| formula | space group | functional | remark | result | measured |
|---|---|---|---|---|---|
| VIr2NbO8 | #44 | MACE-MPA-0 (machine-learned potential) | doubtful: it relaxed to a cell whose proportions differ from the given one's by over 8% | Voigt–Reuss–Hill shear modulus 65.42 GPa; E_VRH 178.9 GPa; isotropic Poisson ratio (VRH) 0.368; polycrystalline longitudinal sound velocity 6.230 km s⁻¹; aggregate shear-wave velocity VS 2.851 km s⁻¹; θD from the mean sound velocity 426.5 K | - |
| GaAlBi2 | P-4m2 | DFT-PBE | doubtful | Voigt–Reuss–Hill shear modulus 15.75 GPa; E_VRH 41.38 GPa; elastic tensor component C11 55.33 GPa; elastic tensor component C12 29.38 GPa; elastic tensor component C13 27.19 GPa; elastic tensor component C33 55.07 GPa | - |
| In4Al2N3P3 | #8 | PET-OMat-S (machine-learned potential) | - | Voigt–Reuss–Hill shear modulus 42.06 GPa; E_VRH 108.2 GPa | - |
| Ag | - | GFN1-xTB (tight binding) | - | Voigt–Reuss–Hill shear modulus 21.96 GPa; E_VRH 61.85 GPa; elastic tensor component C11 130.5 GPa; elastic tensor component C12 103.2 GPa; elastic tensor component C44 30.19 GPa | shear modulus 28 GPa (fcc), Young's modulus 79 GPa (polycrystal, 291 K, worked, static or longitudinal vibrations), C11 124 GPa (single crystal, 300 K), C12 91.5 GPa (single crystal, 293 K, ultrasonic), C44 46.1 GPa (fcc, 298 K) |